{"formula": "LaInGaSn", "sg": "Pmmm", "xc": "r²SCAN", "interband imaginary permittivity ε″ at 3 eV": 9.9, "interband imaginary permittivity ε″ at 5 eV": 7.1}
{"formula": "Rb2Al2O(PO4)2", "sg": "P-1", "xc": "r2SCAN + SOC", "energy separation of the spin-split valence bands [meV]": 0.00, "VB spin-splitting coefficient α [eV Å]": 0.00, "spin splitting of the conduction band [meV]": 0.00, "SOC-induced spin-splitting parameter α (conduction band) [eV Å]": 0.00}
{"formula": "SrTa3Se6", "sg": "P6_3/mcm", "xc": "r2SCAN+rVV10", "electric field gradient (EFG) V_zz at strontium nuclei [×10²¹ V/m²]": -6.32, "EFG asymmetry parameter η at the Sr site": 0.00, "size of the Sr NMR quadrupolar coupling C_Q [MHz]": 46.6, "position of the highest-frequency peak in the strontium NQR spectrum [MHz]": 7.77, "electric field gradient (EFG) V_zz at selenium nuclei [×10²¹ V/m²]": -3.36, "EFG asymmetry parameter η at the Se site": 0.48}
{"formula": "Ho4Ir7Ge6", "sg": "Im-3m", "xc": "r²SCAN", "interband imaginary permittivity ε″ at 0.5 eV": 27, "interband imaginary permittivity ε″ at 0.75 eV": 17, "interband imaginary permittivity ε″ at 1 eV": 5.9, "interband imaginary permittivity ε″ at 1.25 eV": 8.5, "interband imaginary permittivity ε″ at 1.5 eV": 11, "interband imaginary permittivity ε″ at 2 eV": 16}
{"formula": "Ag2Zn3", "sg": "C2/m", "xc": "r²SCAN", "CIE L*": 85, "a* coordinate in CIELAB color space": 2, "CIE b*": 1, "C*": 2}
{"formula": "Cs3VS4", "sg": "Pnma", "xc": "r2SCAN+rVV10", "hole mass along the a-axis [m_0]": 9.2, "effective hole mass parallel to b [m_0]": 10, "m_h* (∥ c) [m_0]": 45}
{"formula": "RbLiInBr3", "sg": "P2_1/m", "xc": "r2SCAN+rVV10", "Li–Br nearest-neighbor distance [angstrom]": 2.47, "In–Br nearest-neighbor distance [angstrom]": 2.94, "Rb–Br nearest-neighbor distance [angstrom]": 3.37}
{"formula": "CsRu(PO4)2", "sg": "R-3", "xc": "HSE06", "calculated minimum direct band gap [eV]": 2.13}
{"formula": "Rb2CrBrCl3", "sg": "Aea2", "xc": "r2SCAN+U+rVV10", "Curie point temperature [K]": 141, "T_MFA [K]": 335, "Weiss temperature θ_W [K]": 335, "spin-wave bandwidth [meV]": 87, "experimental value": "Rb2CrBrCl3 (phase not stated): Curie temperature = 55 K"}
{"formula": "Ba4MgU3O12", "sg": "C2/m", "xc": "r2SCAN+U", "calculated E_gap [eV]": 0.71}
{"formula": "YMgPt6", "sg": "P4/mmm", "xc": "r²SCAN", "interband imaginary permittivity ε″ at 0.5 eV": 53, "interband imaginary permittivity ε″ at 0.75 eV": 49, "interband imaginary permittivity ε″ at 1 eV": 36, "interband imaginary permittivity ε″ at 1.25 eV": 30, "interband imaginary permittivity ε″ at 1.5 eV": 23, "interband imaginary permittivity ε″ at 2 eV": 21}
{"formula": "MgZr5Rh6", "sg": "Immm", "xc": "r²SCAN", "avg. Im ε_inter for λ from 800 to 2500 nm": 32}
{"formula": "AuAsO2", "sg": "C2", "xc": "r2SCAN+rVV10", "formation energy [eV per atom]": -0.81}
{"formula": "FePtAl2", "sg": "P4/mmm", "xc": "r²SCAN", "plasma energy ħω_p [eV]": 5.83, "rms band velocity at the Fermi level [×10⁵ m/s]": 7.91, "figure of merit ρ_0λ [×10⁻¹⁶ Ω m²]": 12.5, "lowest plasma frequency ω_p [eV]": 5.49, "maximum plasma energy ħω_p [eV]": 6.46, "resistivity scaling figure of merit ρλ for the best axis [×10⁻¹⁶ Ω m²]": 11.2}
{"formula": "NaLiSnBr4", "sg": "Imma", "xc": "HSE06", "calculated minimum direct band gap [eV]": 3.59, "calculated band gap including spin-orbit coupling [eV]": 3.28, "calculated direct gap E_g,dir with spin-orbit coupling included [eV]": 3.51}
{"formula": "LaPSe4", "sg": "P2_1/m", "xc": "r2SCAN+rVV10", "pressure coefficient of the band gap dE_g/dP [meV/GPa]": -173, "calculated band gap volume deformation potential [eV]": 3.26, "calculated dE_g^dir/d ln V [eV]": 3.09, "bulk modulus under hydrostatic loading [GPa]": 18.8}